Simulation summary

| Compound | Symmetry | Method | Result |
|---|---|---|---|
| intermetallic LaIrGa | #194 | r²SCAN | reflectance at 450 nm 53 %; reflectance at 550 nm 53 %; reflectance at 633 nm 48 %; reflectance at 650 nm 47 % |
| intermetallic Zr4VFe5 | #123 | r²SCAN | stiffness coefficient c11 223 GPa; stiffness coefficient c12 64.8 GPa; stiffness coefficient c13 62.1 GPa; stiffness coefficient c33 212 GPa; stiffness coefficient c44 37.9 GPa; stiffness coefficient c66 54.3 GPa |
| intermetallic Hf4Rh7Sn6 | #229 | r²SCAN | CIE L* 79; a* (CIELAB colour) -1; colour coordinate b* 4; colour coordinate C* (CIELAB) 4 |
| CmPd3 | #221 | r²SCAN | Bader partial charge averaged over Cm sites 1.41 e; average QTAIM charge of Pd -0.47 e |
| Rb2LiRuBr6 (rubidium lithium ruthenium bromide) | #12 | HSE | calculated bandgap energy 1.95 eV |
| double perovskite NiSr2TeO6 | #12 | r²SCAN+U | average nickel spin moment with its induced spin polarisation included 2 μB |
| Ca5PdPt4 | P4/mmm | r²SCAN | ΔEf -0.88 eV atom⁻¹ |
| C2H8N10 | #14 | r²SCAN+rVV10 | ΔEf -0.10 eV atom⁻¹ |
| C10H8Ag3ClN2O4S2 | C2/c | r²SCAN+rVV10 | volume 11.8 Å³/atom |
| Zn2BeCl6 (zinc beryllium chloride) | #15 | r²SCAN+rVV10 | m*_DOS (electrons) 0.51 m₀; electron effective density of states (Nc) at 300 K 9.1e+18 cm⁻³; energy separation between the two lowest conduction bands 0.49 eV; effective mass (holes) 4.4 m₀; mh* (DOS) 5.1 m₀; VB effective density of states at 300 K 2.9e+20 cm⁻³ |
| intermetallic Zr3RhCu2Al3 | #189 | r²SCAN | volume 16.8 Å³/atom |
| intermetallic LaPtAuGa2 | #129 | r²SCAN | 5d-projected local density of states at the Fermi level per eV per lanthanum atom 0.77; 4f-projected local density of states at the Fermi level per eV per lanthanum atom 0.076; 5d-projected local density of states at the Fermi level per eV per platinum atom 0.42; 5d-projected local density of states at the Fermi level per eV per gold atom 0.085; 4s-projected local density of states at the Fermi level per eV per gallium atom 0.039; 4p-projected local density of states at the Fermi level per eV per gallium atom 0.42 |
| VMn3Pd12 | P4/mmm | r²SCAN | incompressibility 165 GPa |
| NpLaO2S | #156 | r²SCAN | electron mass m* in the basal (ab) plane 0.71 m₀; electron effective mass along c 1.2 m₀ |
| Bi3SbSe3 | P21/m | r²SCAN+rVV10 | effective mass of electrons 0.22 m₀ |
| ordered Au3In0.5Al1.5 | #11 | r²SCAN | total DOS at the Fermi energy calculated with SOC 0.28 per eV per atom |
| Fr3LuF6 (francium lutetium fluoride) | #87 | r²SCAN | effective mass of electrons 0.41 m₀ |
| C14H9LaN2O10 | #2 | r²SCAN+rVV10 | average QTAIM charge of N -1.31 e; average QTAIM charge of H 0.42 e; average QTAIM charge of La 2.32 e; average QTAIM charge of C 0.65 e; average QTAIM charge of O -1.26 e |
| Nb12SnSb3 (niobium tin antimonide) | #47 | r²SCAN | ⟨ε2^inter⟩ (800–2500 nm) 48 |
| Ba6UO8 (barium uranium oxide) | #225 | r²SCAN+U | magnetic moment 0.13 Bohr magnetons per atom |
| YCu4As2 (yttrium copper arsenide) | #136 | r²SCAN | average Bader volume of Y 15.0 Å^3; average Bader volume of Cu 12.8 Å^3; average Bader volume of As 20.4 Å^3 |
| AgTlTeBr6 | #149 | r²SCAN+rVV10 | ab-plane hole mass 1.9 m₀; mh* (∥ c) 1.1 m₀ |
| Cs2Li2USe4 (cesium lithium uranium selenide) | #12 | r²SCAN+rVV10 | principal EFG component Vzz at the Cs site -6.50 ×10²¹ V/m²; quadrupole asymmetry parameter for cesium 0.03; unsigned quadrupole coupling constant (QCC) of Cs 0.539 MHz; position of the highest-frequency peak in the cesium NQR spectrum 0.115 MHz; principal EFG component Vzz at the Li site -0.044 ×10²¹ V/m²; quadrupole asymmetry parameter for lithium 0.90 |
| BaCuP (barium copper phosphide) | #198 | r²SCAN | formation energy relative to the convex hull 20 meV atom⁻¹; E_coh per atom 3.97 eV atom⁻¹; crystal density 5.57 g/cm^3 |